First-principles data

NiAl (space group Pm-3m), [1-10]-oriented step edge on the (110) face, unreconstructed single-layer step, vicinal (5 5 -1) surface, terrace width 14.3 Å, most stable edge termination in PBEsol at mid-range chemical potentials, lowest-coordinated atom 7-fold Al, excess of 0.5 Al atoms per period relative to bulk plus terraces | RPBE on rescaled PBEsol geometries (remark: such dipoles came out smaller than the few measured ones) | step-edge dipole p_step per unit cell along the step (positive if the work function drops) 0.176 D
Mo (space group Im-3m), step along [01-1] (that of faces tilted towards (111)) on the (211) surface, unreconstructed, one layer high, from the vicinal (855) surface with terraces 11.7 Å wide | DFT-PBEsol (remark: rough, as it depends on the slab's thickness; such dipoles came out smaller than the few measured ones) | step-edge dipole p_step per unit cell along the step (positive if the work function drops) 0.107 D
CoSi2, A step (close-packed, with a square microfacet) on the (111) surface, fluorite structure, unreconstructed, terrace ending in a whole Si-Co-Si layer, one layer high, from the vicinal (335) surface with terraces 11.9 Å wide, third lowest-energy edge termination in PBEsol at midway chemical potentials, whose least coordinated atom is Co with 4 neighbours, with 1 fewer Si atom per period than the crystal and its terraces would have | r2SCAN+rVV10 on rescaled PBEsol geometries (remark: such dipoles came out smaller than the few measured ones) | step-edge dipole p_step per unit cell along the step (positive if the work function drops) 0.667 D
Cu (space group Fm-3m), densely packed step exposing a triangular microfacet (step B) on the (111) facet, no reconstruction, monolayer-high, from the (553) vicinal surface with 9.5 Å wide terraces | RPBE on rescaled PBEsol geometries (remark: such dipoles came out smaller than the few measured ones) | step-edge dipole p_step per unit cell along the step (positive if the work function drops) 0.132 D
Al (space group Fm-3m), [010]-oriented step edge on the (100) face, no reconstruction, monolayer-high, from the (401) vicinal surface with 8.0 Å wide terraces | RPBE on rescaled PBEsol geometries (remark: rough, as it depends on the slab's thickness; such dipoles came out smaller than the few measured ones) | step-edge dipole p_step per unit cell along the step (positive if the work function drops) 0.042 D
TiN (space group Fm-3m), close-packed B-type step (triangular microfacet) on the N-terminated (111) surface, unreconstructed single-layer step, vicinal (332) surface, terrace width 13.8 Å, second most stable edge termination in PBEsol at mid-range chemical potentials, lowest-coordinated atom N (CN 2), 0.33 excess N atoms per period relative to bulk and terraces | LDA on rescaled PBEsol geometries (remark: such dipoles came out smaller than the few measured ones) | step-edge dipole p_step per unit cell along the step (positive if the work function drops) -0.101 D
NiSi2, densely packed, square-faceted A step on the (111) facet, CaF2-type, no reconstruction, vicinal (335) with 12.1 Å wide terraces ending in a complete Si-Ni-Si trilayer, step one trilayer high, 2nd-lowest-energy edge (PBEsol, mid-range μ), minimum edge CN = 5 on Si, +1 Si per period vs. bulk plus terraces | RPBE on rescaled PBEsol geometries (remark: rough, as it depends on the slab's thickness; such dipoles came out smaller than the few measured ones) | step-edge dipole p_step per unit cell along the step (positive if the work function drops) -0.089 D
WSi2, step along [1-10] on the (110) surface, C11b structure, unreconstructed, one layer high, from the vicinal (1 1 -1) surface with terraces 7.8 Å wide, third lowest-energy edge termination in PBEsol at midway chemical potentials, whose least coordinated atom is W with 5 neighbours, with 1 fewer Si atom per period than the crystal and its terraces would have | RPBE on rescaled PBEsol geometries (remark: such dipoles came out smaller than the few measured ones) | step-edge dipole p_step per unit cell along the step (positive if the work function drops) 0.404 D
W (space group Im-3m), [1-10]-oriented step edge on the (110) face, no reconstruction, monolayer-high, from the (3 3 -2) vicinal surface with 4.7 Å wide terraces | r2SCAN+rVV10 on rescaled PBEsol geometries (remark: such dipoles came out smaller than the few measured ones) | step-edge dipole p_step per unit cell along the step (positive if the work function drops) 0.387 D
Rh (space group Fm-3m), [010]-oriented step edge on the (100) face, no reconstruction, monolayer-high, from the (701) vicinal surface with 13.2 Å wide terraces | RPBE on rescaled PBEsol geometries (remark: such dipoles came out smaller than the few measured ones) | step-edge dipole p_step per unit cell along the step (positive if the work function drops) 0.223 D
Al3Sc, densely packed, square-faceted A step on the (111) facet, L12 structure, unreconstructed, one layer high, from the vicinal (112) surface with terraces 6.7 Å wide, lowest-energy edge termination in PBEsol at midway chemical potentials, whose least coordinated atom is Sc with 7 neighbours, with 0.33 more Sc atoms per period than the crystal and its terraces would have | RPBE on rescaled PBEsol geometries (remark: such dipoles came out smaller than the few measured ones) | step-edge dipole p_step per unit cell along the step (positive if the work function drops) 0.528 D
Ru (space group P63/mmc), close-packed steps (A and B in turn) on the (0001) surface, unreconstructed, one layer high, from the vicinal (01-19) surface with terraces 10.5 Å wide, mean of two alternating steps | LDA on rescaled PBEsol geometries (remark: such dipoles came out smaller than the few measured ones) | step-edge dipole p_step per unit cell along the step (positive if the work function drops) 0.193 D